{"compound": "LaAu4Ag2", "space_group": "I4/mmm, no. 139", "method": "PBEsol", "formation energy [eV/atom]": -0.42}
{"compound": "Ba2ScZrO6", "space_group": "Fm-3m", "method": "r2SCAN", "formation energy [eV/atom]": -3.37}
{"compound": "CaYPS", "space_group": "R3m, no. 160", "method": "PET-OMAD-S (machine-learned potential)", "formation energy [eV/atom]": -1.87}
{"compound": "MgCu2SiS2Se2", "space_group": "C2, no. 5", "method": "optB88-vdW", "formation energy [eV/atom]": -0.68}
{"compound": "MgRuCoSi", "space_group": "F-43m", "method": "HSE06", "remark": "doubtful: it includes the strain energy of another functional's geometry", "formation energy [eV/atom]": -0.33}
{"compound": "half-Heusler LiMgAs", "method": "rSCAN", "formation energy [eV/atom]": -0.89}
{"compound": "Sr2Zr3O8", "space_group": "C2/m", "method": "MACE-MPA-0 (machine-learned potential)", "formation energy [eV/atom]": -3.40}
{"compound": "MgAg2GeTe4", "space_group": "I-42m, no. 121", "method": "TM", "formation energy [eV/atom]": -0.16}
{"compound": "WFe4", "space_group": "I4/mmm, no. 139", "method": "PET-OMat-S (machine-learned potential)", "formation energy [eV/atom]": 0.03}
{"compound": "Sr4MnCuO6", "space_group": "C2/m, no. 12", "method": "HSE06", "formation energy [eV/atom]": -2.30}
{"compound": "Mg4IrCuIn2", "space_group": "P-6m2, no. 187", "method": "r2SCAN", "formation energy [eV/atom]": -0.25}
{"compound": "Cs2KLaCl6", "space_group": "Fm-3m, no. 225", "method": "optB88-vdW", "formation energy [eV/atom]": -2.46}
{"compound": "Au4Sn3", "space_group": "I4/mmm", "method": "r2SCAN", "formation energy [eV/atom]": 0.02}
{"compound": "MgLaPd2Al", "space_group": "I-4m2, no. 119", "method": "LDA", "formation energy [eV/atom]": -0.72}
{"compound": "Ag2Ga2STe3", "space_group": "P3m1, no. 156", "method": "r²SCAN+D3(BJ)", "formation energy [eV/atom]": -0.09}
{"compound": "Ge2PN3", "space_group": "P21", "method": "optB88-vdW", "remark": "doubtful: it relaxed to a cell whose proportions differ from the given one's by over 8%", "formation energy [eV/atom]": 0.15}